Computed values

Calculations on SnU₂N₂ [I4/mmm, tetragonal] with DFT (r2SCAN) yield a Vzz(Sn) of -13.3 ×10²¹ V/m², a ηQ(Sn) of 0.00, a Vzz(N) of 0.22 ×10²¹ V/m², a ηQ(N) of 0.00, a magnitude of the N quadrupole coupling constant of 0.111 MHz and a highest pure quadrupole resonance frequency of nitrogen of 0.083 MHz. Calculations on FeLi₂O₃ [C2/m, monoclinic] with r²SCAN+U yield a per-atom electron population of the occupied Fe(3d) states of 5.6, a centre of gravity of the occupied Fe 3d states with respect to the top of the valence band of -5.56 eV, a per-atom electron population of the occupied O(2p) states of 5.1 and a centre of gravity of the occupied O 2p states with respect to the top of the valence band of -2.66 eV. Calculations on SrB₂O(OH)₆·2H₂O [P1̄, triclinic] with r²SCAN+rVV10 yield a calculated smallest valence-to-conduction band separation at the same k-point of 5.81 eV. With r²SCAN+U, we obtain for NiCuLi₂F₆ [P2₁/c, monoclinic] an average Li Bader charge of 0.92 e, an average Cu Bader charge of 1.43 e, an average Ni Bader charge of 1.49 e and an average F Bader charge of -0.80 e. With DFT (r2SCAN), we obtain for antiperovskite AlLu₃C a reflectance at a wavelength of 450 nm of 51 %, a reflectance at a wavelength of 550 nm of 43 %, a reflectance at a wavelength of 633 nm of 41 % and a reflectance at a wavelength of 650 nm of 41 %. Calculations on Ga₄Ni₂CoY [R3̄m, rhombohedral] with DFT (r2SCAN) yield an elastic modulus c11 of 233 GPa, an elastic modulus c12 of 90.8 GPa, an elastic modulus c13 of 63.5 GPa, an elastic modulus c33 of 168 GPa, an elastic modulus c44 of 61.3 GPa and an elastic modulus c14 of -36.9 GPa. With DFT (r2SCAN), we obtain for AlCo₂Gd₆ [Immm, orthorhombic] a magnetic moment per atom of 0.0 μ_B/atom. Calculations on PtSrF₆ [P3̄1c, trigonal] with DFT (r2SCAN) yield a mh* (ab plane) of 20 m0 and a m*h,∥c of 3.7 m0. With DFT (r2SCAN), we obtain for Sn₂Ba₈Ge [C2/m, monoclinic] a heat of formation of -0.5 eV atom⁻¹. With r²SCAN+rVV10, we obtain for Ba2SiSe4 [Ama2] an average Ba Bader charge of 1.47 e, an average Si Bader charge of 2.21 e and an average Se Bader charge of -1.29 e. Calculations on ZrTi2Pd8 [C2/m] with DFT (r2SCAN) yield a V/N of 15 Å^3/atom. Calculations on Ga₃Ir₂La₂ [C2/m, monoclinic] with DFT (r2SCAN) yield an average La Bader charge of 1.43 e, an average Ir Bader charge of -1.51 e and an average Ga Bader charge of 0.05 e.